First-principles data

* trigonal TiTaN(01-11) surface (P3m1): DFT (r2SCAN) adsorption energy of O by r2SCAN -3.524 eV